Simulation summary

r2SCAN predicts that Ca₄AuBi (P2₁/m, No. 11) has a width of hyperbolic range of 0.00 eV and a mean interband ε2 from 800 to 2500 nm of 27. r2SCAN predicts that K₃SiH₇ (C2/m, No. 12) has a hole mass (at 9° from [101]) of 0.79 m_e, a hole mass (along b) of 0.93 m_e and a hole mass (at 24° from [10−1]) of 2.0 m_e. r2SCAN+rVV10 predicts that Na₃Tl₃CdCl₈ (R3̄m, No. 166) has a distance to the next valence band of 0.27 eV. r2SCAN gives CaHf₃Zr₂N₆ (C2/m, No. 12) a permittivity at 633 nm (ε1) of -10 and a permittivity at 633 nm (ε2) of 5.4. r2SCAN predicts that V₈Cr₂Co (C2/m, No. 12) has a mean Bader basin volume (V) of 11.7 Å³, a mean Bader basin volume (Cr) of 13.7 Å³ and a mean Bader basin volume (Co) of 15.9 Å³. r2SCAN+rVV10 gives ordered CdTe₀.₅Se₀.₅ (R3m, No. 160) a volume of 31.4 Å³/atom. r2SCAN+rVV10 predicts that Rb₃Pu₃VS₈ (R3̄m, No. 166) has a sizes of spin moments (with spin-orbit coupling, Pu) of 4.31 μB, a sizes of spin moments (with spin-orbit coupling, V) of 1.87 μB and a net spin moment (with spin-orbit coupling) of 15.56 μB per formula unit. r2SCAN gives SrSF (Cmce, No. 64) an elastic constant (C11) of 92.9 GPa, an elastic constant (C12) of 39.4 GPa, an elastic constant (C13) of 39.3 GPa, an elastic constant (C22) of 98.8 GPa, an elastic constant (C23) of 50.4 GPa and an elastic constant (C33) of 99.4 GPa. r2SCAN predicts that Sc₄TaIr₅ (P4/mmm, No. 123) has a resistivity times mean free path along worst axis of 56.7 ×10⁻¹⁶ Ω m² and a spin polarisation of current of 13 %. r2SCAN gives CaRh₄Si₂ (P4₂/mnm, No. 136) a states at the Fermi level of 0.79 per eV per atom. r2SCAN predicts that Sc₅CS₄ (I4/m, No. 87) (remark: metallic, and in good metals electrons carry most of the heat) has an electronic thermal conductivity by Wiedemann Franz at 300 K of 30 W/(m K), a bulk over shear modulus of 1.45, a longitudinal sound speed of 7.51 km/s, a transverse sound speed of 4.50 km/s, a mean sound speed of 4.98 km/s, a Debye temperature of 579 K and a minimum lattice thermal conductivity of 1.4 W/(m K). r2SCAN+rVV10 gives Cs₃Sc₂NpTe₆ (C2/m, No. 12) a sizes of spin moments (with spin-orbit coupling, Np) of 3.68 μB.